Calculated properties

Ir2HfGa [P4/mmm] / r2SCAN / N(E<sub>F</sub>) 0.33 per eV per atom
Hf<sub>3</sub>Ni<sub>8</sub>Ga [R3m, No. 160] / r2SCAN / mean net atomic charge of Hf from Bader analysis 1.55 e / mean net atomic charge of Ni from Bader analysis -0.58 e / mean net atomic charge of Ga from Bader analysis 0.01 e
MgZn<sub>2</sub>Sb<sub>2</sub> [P-3m1, No. 164] / r2SCAN / real dielectric function ε<sub>1</sub>(633 nm) 24 / imaginary permittivity ε″ at 633 nm 13
ordered Sr<sub>0.5</sub>Ca<sub>0.5</sub>SnCl<sub>4</sub> [P-1, No. 2] / r²SCAN+rVV10 / E above hull 58 meV atom⁻¹ / E<sub>coh</sub> per atom 3.79 eV per atom / mass density 3.05 g cm⁻³ / formation energy E<sub>f</sub> calculated with spin–orbit coupling (SOC) -1.985 eV per atom
ordered In<sub>0.75</sub>Ga<sub>0.25</sub>P [P-43m, No. 215] / r2SCAN / zz component of the In electric-field-gradient tensor in its principal axis system 3.38 ×10²¹ V/m² / η of the EFG at In 0.00 / absolute value of the nuclear quadrupole coupling constant of indium 63.1 MHz / highest NQR transition frequency for In 10.5 MHz / zz component of the Ga electric-field-gradient tensor in its principal axis system 0.00 ×10²¹ V/m² / zz component of the P electric-field-gradient tensor in its principal axis system 1.19 ×10²¹ V/m²
Ti<sub>6</sub>RuSi<sub>2</sub> [P-62m, No. 189] / r2SCAN / total magnetic moment per atom 0.00 Bohr magnetons per atom
LaScAu<sub>2</sub> [P4/mmm, No. 123] / r2SCAN / free-carrier plasma energy without interband screening 4.89 eV / lowest principal unscreened plasma frequency 3.43 eV / position of the lowest plasmon resonance 11.57 eV / −ε′/ε″ (633 nm) 0.16 / solar absorptivity of the opaque material 39 % / visible light transmission (VLT) through a 10 nm film 31 %
Cs<sub>2</sub>ZnZrS<sub>4</sub> [Fddd, No. 70] / r²SCAN+rVV10 / 5p orbital population per Cs atom (occupied states) 6.0 / centre of gravity of the occupied Cs 5p states with respect to the top of the valence band -7.39 eV / 3d orbital population per Zn atom (occupied states) 10 / centre of gravity of the occupied Zn 3d states with respect to the top of the valence band -5.78 eV / 4d orbital population per Zr atom (occupied states) 2.9 / 3p orbital population per S atom (occupied states) 4.9